Q: What does r2SCAN+rVV10, at 0 K, by one route give for NaNb2O4Br3 [Cmm2]?
A: The spontaneous polarization Ps is 27.9 μC/cm².

Q: What does vdW-DF3-opt2, at 0 K, by one route give for Pb3GeBr8 [R-3m, no. 166]?
A: The spontaneous polarization Ps is 0.0 μC/cm².

Task: estimate the r2SCAN+rVV10, at 0 K, by one route result for PbGe5Te6 [Cm].
Answer: spontaneous polarization Ps 65.2 μC/cm²

Q: What does r2SCAN, at 0 K, by one route give for LaCsGeTe4 [P2_1, no. 4]?
A: The spontaneous polarization Ps is 8.2 μC/cm².

Q: What does optB86b-vdW, at 0 K, by one route give for ordered GeBr0.5Cl1.5 [Pc, no. 7]?
A: The spontaneous polarization Ps is 21.8 μC/cm².

Q: What does r2SCAN+rVV10, at 0 K, by one route give for MoO3·H2O [P2_1, no. 4]?
A: The spontaneous polarization Ps is 36.3 μC/cm².

Task: estimate the r2SCAN, at 0 K, by one route result for Ca2SrC3S [P2_1, no. 4].
Answer: spontaneous polarization Ps 3.6 μC/cm²

Task: estimate the r2SCAN, at 0 K, by one route result for NbSr2SbO6 [R3, no. 146].
Answer: spontaneous polarization Ps 103.0 μC/cm²

Q: What does r2SCAN+rVV10, at 0 K, by one route give for TlCaBr2Cl [Amm2]?
A: The spontaneous polarization Ps is 16.0 μC/cm².

Q: What does r2SCAN+U, at 0 K, by one route give for LiNbO3-type FeScO3 [R3c]?
A: The spontaneous polarization Ps is 101.5 μC/cm².

Q: What does vdW-DF-cx, at 0 K, by one route give for rhombohedral perovskite caesium germanium iodide?
A: The spontaneous polarization Ps is 13.6 μC/cm².

Task: estimate the r2SCAN, at 0 K, by one route result for K2SnO3 [Cmc21].
Answer: spontaneous polarization Ps 12.8 μC/cm²

Task: estimate the rev-vdW-DF2, at 0 K, by one route result for Sn4Ti3Ge2F24 [P2_1/c, no. 14].
Answer: spontaneous polarization Ps 0.0 μC/cm²

Q: What does PBEsol, at 0 K, by one route give for Be2LiBS4 [Pmn2_1, no. 31]?
A: The spontaneous polarization Ps is 76.7 μC/cm².